formula  space group  theory  remark  result
tantalum vanadium boride (TaV2B6)  P6/mmm, hexagonal  GGA-PBE  -  magnetic moment 0.00 μB/atom
barium magnesium sulfide (BaMgS2)  P212121, orthorhombic  r²SCAN  -  formation energy -1.97 eV/atom
ZrSeS  P3m1, trigonal  r²SCAN+rVV10  -  formation energy -1.68 eV/atom
barium iron oxide (Ba2Fe2O5)  C2, monoclinic  r²SCAN+rVV10  -  magnetic moment 0.00 μB/atom
BaCoO2  I-42d  r²SCAN  -  magnetic moment 0.00 μB/atom
Na5InO4  Pmmn  r²SCAN  -  magnetic moment 0.00 μB/atom
Y4Cu4O9  R3m  r²SCAN  the magnetic order is undecided  largest atomic moment 0.43 μB; magnetisation 0.09 T; lead of parallel spins over the best other order 0.0 meV per magnetic atom
Cs3CuCoO4  P-1  r²SCAN  -  largest atomic moment 2.88 μB; magnetisation 0.00 T; lead of parallel spins over the best other order -22 meV per magnetic atom
barium cobalt niobium oxide (Ba2CoNbO6)  I4/mmm, tetragonal  r²SCAN+U  -  volume 13.3 Å³/atom
potassium barium uranium oxide (K4BaU3O12)  Im-3m, cubic  HSE  -  calculated band gap 3.91 eV
iron aluminum oxide (FeAl2O4)  I41/amd, tetragonal  HSE  -  calculated band gap 3.53 eV
ReCoOsIr7  P4/nmm  r²SCAN  -  largest atomic moment 2.07 μB; magnetisation 0.21 T; size of the spin polarisation at Fermi level 12 %; lead of parallel spins over the best other order 0.0 meV per magnetic atom
K2BaSiS4  I-42m, tetragonal  HSEsol  -  magnetic moment 0.00 μB/atom
Gd2ScH3S3  P-62m, hexagonal  r²SCAN  -  bulk modulus 98 GPa
Ag2TeI6  Cc, monoclinic  r²SCAN  -  magnetic moment 0.00 μB/atom
TaNiPt2 intermetallic  I4/mmm, tetragonal  r²SCAN  -  formation energy -0.69 eV/atom